Computed values

When Tb2Co2I (#194) is calculated with r²SCAN, the mean on site force constant (Tb) is 84 N/m, the mean on site force constant (Co) is 124 N/m and the mean on site force constant (I) is 52 N/m.
When SrZn2Ti2O7 (#44) is calculated with r²SCAN, the mean on site force constant (Sr) is 119 N/m, the mean on site force constant (Zn) is 149 N/m, the mean on site force constant (Ti) is 449 N/m and the mean on site force constant (O) is 203 N/m.
When rutile-type nickel fluoride is calculated with r2SCAN+U, the mean on site force constant (Ni) is 238 N/m and the mean on site force constant (F) is 133 N/m.
We ran r²SCAN on Cu2ZnSiTe2Se2 (Fmm2) and found that its mean on site force constant (Cu) is 69 N/m, its mean on site force constant (Zn) is 77 N/m, its mean on site force constant (Si) is 187 N/m, its mean on site force constant (Te) is 144 N/m and its mean on site force constant (Se) is 131 N/m.
When Zn4P6N12Te (#217) is calculated with r²SCAN, the mean on site force constant (Zn) is 151 N/m, the mean on site force constant (P) is 772 N/m, the mean on site force constant (N) is 454 N/m and the mean on site force constant (Te) is 144 N/m.
We ran r²SCAN on hafnium tetrafluoride (#14) and found that its mean on site force constant (Hf) is 445 N/m and its mean on site force constant (F) is 149 N/m.
We ran r2SCAN+U on MnGe(BO3)2 (#148) and found that its mean on site force constant (Mn) is 125 N/m, its mean on site force constant (Ge) is 430 N/m, its mean on site force constant (B) is 625 N/m and its mean on site force constant (O) is 362 N/m.
We ran r²SCAN on Ca2LaNbO6 (R3) and found that its mean on site force constant (Ca) is 141 N/m, its mean on site force constant (La) is 202 N/m, its mean on site force constant (Nb) is 445 N/m and its mean on site force constant (O) is 163 N/m.
When Cu2CdGeTeSe3 (#8) is calculated with r2SCAN+rVV10, the mean on site force constant (Cu) is 67 N/m, the mean on site force constant (Cd) is 82 N/m, the mean on site force constant (Ge) is 178 N/m, the mean on site force constant (Te) is 135 N/m and the mean on site force constant (Se) is 131 N/m.
We ran r²SCAN on BaSr2MgSi2O8 (P-3m1) and found that its mean on site force constant (Ba) is 98 N/m, its mean on site force constant (Sr) is 120 N/m, its mean on site force constant (Mg) is 170 N/m, its mean on site force constant (Si) is 751 N/m and its mean on site force constant (O) is 263 N/m.
When PbPdF4 (#140) is calculated with r²SCAN, the mean on site force constant (Pb) is 91 N/m, the mean on site force constant (Pd) is 356 N/m and the mean on site force constant (F) is 98 N/m.
When TiFe6Ge6 (#191) is calculated with r²SCAN, the mean on site force constant (Ti) is 99 N/m, the mean on site force constant (Fe) is 182 N/m and the mean on site force constant (Ge) is 139 N/m.
We ran r2SCAN+rVV10 on FrRb2Au3Sb2 (R-3m) and found that its mean on site force constant (Fr) is 20 N/m, its mean on site force constant (Rb) is 29 N/m, its mean on site force constant (Au) is 72 N/m and its mean on site force constant (Sb) is 121 N/m.
When Pt4SeS3 (P-4m2) is calculated with r²SCAN, the mean on site force constant (Pt) is 242 N/m, the mean on site force constant (Se) is 266 N/m and the mean on site force constant (S) is 258 N/m.
We ran r²SCAN on silver aluminum sulfide (#33) and found that its mean on site force constant (Ag) is 45 N/m, its mean on site force constant (Al) is 201 N/m and its mean on site force constant (S) is 155 N/m.
We ran r2SCAN+U on SnVO(PO4) (#2) and found that its mean on site force constant (Sn) is 131 N/m, its mean on site force constant (V) is 305 N/m, its mean on site force constant (P) is 955 N/m and its mean on site force constant (O) is 298 N/m.